Calculated properties

Formula, Space group, experiment, Functional, Heat of formation [eV atom⁻¹]
RhCuBe2, Fm-3m, -, r2SCAN meta-GGA, -0.44
TaOsSb, F-43m, -, r2SCAN meta-GGA, -0.34
CaTaO2N, Pmc2_1, -, r2SCAN meta-GGA, -2.67
CsLiCrO4, F-43m, -, r2SCAN meta-GGA, -2.17
TlBi2, Cmmm, -, r2SCAN meta-GGA, 0.02
Ga2S3, C2, "Ga2S3 (Cc): formation enthalpy -122.8 kcal/mol, or -1.065 eV/atom (298 K)", DFT (PBEsol), -0.67
Ag2WO4, P31m, Ag2WO4 (phase not stated): formation enthalpy -965.71 kJ/mol, r2SCAN meta-GGA, -1.35
KLiZn(N3)4, I222, -, r2SCAN meta-GGA, 0.10
YCoAl2, Cmcm, -, r2SCAN meta-GGA, -0.49
MoSI, F-43m, -, r2SCAN meta-GGA, -0.73
Ti2TaC3, P63/mmc, -, r2SCAN meta-GGA, -0.87
HfS3, P2_1/m, -, r²SCAN+D3, -1.40
CuSi2P2, I4_1/amd, -, r2SCAN meta-GGA, -0.15
MgGe2As2S2, R-3m, -, r²SCAN+rVV10, -0.61
ScZrRh5P2, P4/mmm, -, DFT (PBEsol), -1.05
AcAgH3, Pm-3m, -, r2SCAN meta-GGA, -0.17
YGe3, Cmcm, -, vdW-DF-cx, -0.55
CoMnF4, R-3m, -, r²SCAN+U, -2.62
Mg(SCN)2, Pm, -, r2SCAN meta-GGA, -0.21
Mg2PBr, R-3m, -, r2SCAN meta-GGA, -1.11
NaLi2LaAs2, P-3m1, -, r2SCAN meta-GGA, -1.13
Sr2IrH5, I4mm, -, r2SCAN meta-GGA, -0.70
KCu2VS4, Ama2, -, r²SCAN+rVV10, -0.95
Y2RhH2, I4/mmm, -, r2SCAN meta-GGA, -0.78